We ran DFT (r2SCAN) on (111) cleavage through a layer of substitutional Mn on Cu sites in Cu (space group Fm-3m, cubic) (Γ_Mn = 9.04 nm⁻² (1 per 2 primitive 2D cells), cell charge q = 0, cleaved between atomic planes spaced by 2.06 Å) (remark: this method missed its lab check) and found that its segregation energy per Mn atom from the bulk to the relaxed fracture surface (negative for an embrittler) is -0.05 eV and its change in relaxed work of separation ΔW_sep/W_sep,0 relative to the pure crystal is -2.4 %.
We ran rev-vdW-DF2//r2SCAN+rVV10 on the reaction Sn(C2H5)2* + 2 F* → Sn vacancy + SnF2(C2H5)2(g) at a top Sn atom (originally bonded to 6 F) on SnF4(001) (1.65 nm² cell) (remark: not checked against measurements; a state may be metastable) and found that its desorption energy (E_des) of the etch product is 2.55 eV.
We ran r2SCAN-D4/SMD//B3LYP-D4 with no outer waters on the aqueous conversion of [Ce(H2PO4)2(H2O)7]²⁺ (tricapped trigonal prismatic, singlet, ligand bound by 2 phosphoryl O, protonated at phosphoryl O ×4) to [Ce(H2PO4)2(H2O)6]²⁺ (square antiprismatic, singlet, ligand bound by 2 phosphoryl O, protonated at phosphoryl O ×4) (balanced by liquid water; ligand, in any protonation state: phosphate) (remark: not checked against measurements) and found that its standard Gibbs energy change (ΔG°, 25 °C) is -5.8 kJ/mol.
We ran LAK with a full core hole on r2SCAN geometries on an O atom (of a hydroxyl; neighbours Ga at 1.92 Å (which has 4 O), Zn at 2.01 Å (4 O), Zn at 2.18 Å (4 O); H at 0.985 Å; 0.98 Å from the defect) at interstitial H (charge +1; as a hydroxyl; nearest metals Ga at 2.4 Å, Zn at 2.5 Å, Ga at 2.7 Å, Ga at 2.8 Å and Zn at 2.8 Å) in a-GaZnO (Ga:Zn = 2:1) (broadened by 1 eV, energy scale aligned to the experimental peak of ZnO) (remark: not checked against measurements; a learned potential made the glass) and found that its absolute height of the 1st of 2 peaks in the oxygen K-edge absorption spectrum is 1.71 Mb and its O K-edge XAS peak cross-section (peak 2 of 2) is 0.78 Mb.
We ran rev-vdW-DF2 on Si3H8* → SiH3SiH2* + SiH3* on tetragonal WSi2(112) (Si-terminated) with 4.8 CH3/nm² preadsorbed (supercell area of 1.24 nm²) (remark: this method missed its lab check on clean surfaces' barriers; the barrier may be too high, as the path starts above the reactants' lowest state; the layer rearranges into a higher form than its reference, and a lower one may exist; DFT didn't follow the whole path) and found that its activation energy from the adsorbed reactant is 1.68 eV, its apparent activation energy relative to the gas-phase reactant is 1.31 eV and its change in transition-state energy from the clean surface, with both energies relative to the gas is 1.35 eV.
When one impact of a neutral 50 eV Ar atom on F/Si(100) at a coverage of 13.5 atoms/nm² (starting from the clean p(2×2) buckled-dimer surface) (incident at 55° from the normal, on a line that passes 1.98 Å from F 1.0 Å above the top and 0.81 Å from F 0.9 Å above the top, slab at 0 K) is calculated with r2SCAN molecular dynamics (remark: not checked against measurements; the slab is thin for this impact; one trajectory, not a mean), the E_kin(reflected Ar) is 9.33 eV, the E_f/Ei of the scattered Ar is 18.7 %, the exit angle of the scattered Ar from the surface normal is 54 degrees and the total scattering angle of reflected Ar with respect to the incident beam direction is 75 degrees.
When one HF molecule on an unsupported monolayer of h-BN perforated by an N-centred four-atom vacancy cluster with 6 singly H-capped rim atoms is calculated with RPBE-D3(0) on r2SCAN+rVV10 geometries (remark: r2SCAN+rVV10 missed its lab check on the few such cases measured), the Ead at the equilibrium physisorption distance (negative means bound) is -0.330 eV.
When the Be_{Li} defect in LiNbO3-type LiTaO3 is calculated with hybrid DFT (HSE06) (remark: a lower state may be missing; a further charge may be stable; this method missed its lab check), the maximum stable charge state, q_max is 1 e and the lowest value of q among the stable charge states is 0.00 e.
When Y on Zr's site next to a vacancy of O in HfZrO4 (space group Pc) (on the O site with 1 Hf + 2 Zr neighbours at a mean 2.11 Å, net spin 1 μB at charge +2 and 0 μB at charge +1) is calculated with DFT (r2SCAN) (remark: one charge would lose its carrier to a band; the host also self-traps holes; from an extrapolated curve; such barriers missed their lab check, and real ones can be far lower), the classical hole capture barrier at charge +1 from the configuration coordinate diagram is 0.30 eV and the ΔEb for h⁺ capture (Marcus), initial charge state +1 is 0.32 eV.
We ran G0W0@ωB97X-D3(BJ)//ωB97X-D3(BJ) on gaseous Sr(C5Me5)2 (name: bis(pentamethylcyclopentadienyl)strontium) (remark: not checked against measurements) and found that its binding energy of occupied level 14 counted down from the HOMO, degenerate levels counted once is 14.9 eV, its binding energy of occupied level 15 counted down from the HOMO, degenerate levels counted once is 14.9 eV, its binding energy of occupied level 16 counted down from the HOMO, degenerate levels counted once is 16.4 eV, its binding energy of occupied level 17 counted down from the HOMO, degenerate levels counted once is 19.4 eV, its binding energy of occupied level 18 counted down from the HOMO, degenerate levels counted once is 22.3 eV and its binding energy of occupied level 19 counted down from the HOMO, degenerate levels counted once is 22.6 eV.
We ran DFT-PBEsol on monoclinic P21/c HfO2 with 12.5% cation-site Ho doping and 3.12% of O sites vacant for charge compensation (fully relaxed, single Hf28Ho4O62 SQS) and found that its average low-frequency dielectric constant at constant strain is 18.0, its minimum principal value of the static relative permittivity tensor at fixed strain is 15.5, its intermediate principal static dielectric constant at constant strain is 18.4 and its largest principal static dielectric constant at fixed strain is 20.1.
When vanadium (V, which isn't a vacancy) on Ti's site in rutile TiO2 (space group P42/mnm) (net spin 0 μB at charge +1 and 1 μB at charge 0) is calculated with hybrid DFT (HSE06) (remark: depends on the cell's size; the host also self-traps holes; such energies were too low in their lab check), the vertical transition energy for radiative hole capture, initial charge state 0 is 0.49 eV and the vertical optical ionization energy, hole to the valence band, initial charge state +1 is 3.05 eV.
When magnesium-doped Hf0.5Zr0.5O2, antipolar orthorhombic phase (Pbca), 6.25% of cation sites doped, 3.12% of oxygen sites vacant as compensation (lattice-matched to the polar phase's (001) plane under -2% biaxial strain, own minimum-energy orientation, cation disorder from a single Hf15Zr15Mg2O62 SQS) is calculated with DFT (LDA) (remark: not checked against measurements), the energy above the polar Pca2_1 film is -44.6 meV per formula unit.
When Co replacing Si at the (114)[1-10] STGB in C11b MoSi2 (1 solute atom per 0.81 nm²) is calculated with DFT (r2SCAN) (remark: not checked against measurements; the host has moments that may be an artifact; the fracture surfaces are metastable), the free-surface minus interface segregation energy per solute atom (Rice-Wang, negative = embrittling), with the most stable site on either fracture surface is 1.48 eV, the change in the Griffith work of interfacial separation due to the solute (most stable site on either fracture surface) is 0.29 J/m2 and the segregation energy at the free surface for the solute in its preferred site on either fracture surface, zero at a substitutional site in bulk MoSi2 (negative = segregates) is -1.21 eV.
When a short-circuited Pt(111)/Hf0.5Zr0.5O2(111)/Pt(111) capacitor with the film in the ferroelectric Pca2_1 phase (6 cation planes thick, ordered alloy, fcc Pt strained to fit the film, abrupt single-domain model, polarization counted from cubic fluorite, with Ta in place of all the outermost cations and 1/2 O added for each outermost cation at its top interface, polarized toward the top interface) is calculated with TASK on r2SCAN+rVV10 geometries (remark: not checked against measurements; an electrode reconstructed; an electrode reconstructed in the reference capacitor), the n-type Schottky barrier shift at the top interface with respect to the stoichiometric case is -0.46 eV.
When S on N's site next to interstitial N in wurtzite GaN (space group P63mc) (in its lowest form at each charge) is calculated with DFT (r2SCAN) (remark: the pair may not be bound; not checked against measurements), the trace of the relaxation volume tensor for q = +1, EF at the VBM is 21.2 Å³, the trace of the relaxation volume tensor for q = +1, EF at the CBM is 26.9 Å³, the slope of defect formation energy vs. (001) biaxial tensile strain, charge state +1, Fermi level at VBM is -435 meV/%, the dE_f/dε for uniaxial stress ∥ [100] (ε > 0 in tension, q = +1, EF = E_VBM, min. over orientations) is -220 meV/% and the formation energy change per unit tensile strain under [100] uniaxial stress, highest value over orientations, q = +1, EF at the valence band maximum is -68 meV/%.
We ran PBEsol+SOC + Landauer transport on the (20-23) twin boundary in WC-type TaN (remark: the same calculation in r2SCAN missed its lab check on pure metals' clean boundaries; a lower structure may exist; sensitive to the cell, as the crystal has few channels; may not be converged) and found that its AR is 258 fΩ m², its electron reflection coefficient R (mean) is 80.4 % and its conductance per area from the Landauer formula is 0.003113 ×10¹⁵ S/m².
When a Zn atom (bonded to 4 O at 1.91 to 2.11 Å) in amorphous Ga-Zn oxide (Ga:Zn = 1:5) (defect-free, quenched sample 7) is calculated with LAK on r2SCAN geometries (remark: such values missed their lab check; a learned potential made the glass), the ⁶⁷Zn NQCC (C_Q) is 39.7 MHz.
We ran HISS on the Y_{C} defect in cubic diamond (C) (spin state with total moment 0 μB for defect charge +1 and 1 μB for defect charge 0) (remark: the spin is unsure; may be a broken-symmetry spin state; such values missed their lab check) and found that its free-to-bound emission linewidth at 0 K (electron capture in charge state +1) is 0.28 eV and its photoluminescence linewidth at 0 K for recombination of a valence-band hole with the defect in charge state 0 is 0.24 eV.
When wz-GaN:Sr,Hf with 12.5% Sr and 12.5% Hf as percentages of all cation sites (fully relaxed, one Ga36Sr6Hf6N48 SQS, lowest unconstrained polarization switching pathway found for 48 f.u.) is calculated with r2SCAN+rVV10, the VTS per cation is 25.73 Å³, the transition-state c/a ratio is 1.590 and the calculated bandgap (at the transition state) is 1.39 eV.
We ran rev-vdW-DF2 on COOH* → CO* + OH* on the Si-terminated HfSi(210) surface (b < c < a) (remark: not checked against measurements) and found that its reaction energy relative to isolated adsorbed species, without coadsorbate interactions is -1.02 eV.
We ran r2SCAN ΔSCF on an In atom (neighbours O at 2.06, 2.11, 2.17 and 2.24 Å; H at 1.88 Å; nearest metal Ga at 3.22 Å; 1.88 Å from the defect) at an O vacancy holding two H (charge 0; as two H on metals; the missing O was bonded to 4 In; nearest metals In at 2.2 Å, In at 2.2 Å, In at 2.3 Å, In at 2.4 Å and Ga at 3.7 Å) in a-InGaO (In:Ga = 2:1) (remark: not checked against measurements; a learned potential made the glass) and found that its In 3d XPS binding energy shift vs. the mean over In atoms in the defect-free film is -0.16 eV.
We ran r2SCAN+rVV10 on the reaction Sn-O + NH3 → Sn-NH2 + H-O of one molecule with one Sn-O bond in SnO2 with an amorphous structure (with the molecule sitting beside a single 2.04 Å bond picked because its product lies low, unreacted, with 6 O on the attacked Sn and 2 Sn on the leaving O at 141° to the bond) (remark: a learned potential made the glass; other bonds change too) and found that its d(Sn–O) between the attacked and leaving atoms is 4.09 angstrom, its Sn–N_mol distance at the attacked Sn is 2.08 angstrom, its distance between the attacking molecule's nitrogen and the transferring hydrogen is 1.08 angstrom and its leaving O–transferred H separation is 1.48 angstrom.
We ran ωB97X-D3(BJ) on the reactant complex of the gas-phase ligand exchange Pt(CH3)2(cod) + AlI3 → Pt(CH3)(cod)I + Al(CH3)I2 (singlet; cod: 1,5-cyclooctadiene) and found that its Al–C separation for the bond created by the reaction is 2.73 angstrom and its aluminum-carbon bond order from Mayer analysis for the bond that the reaction forms is 0.19.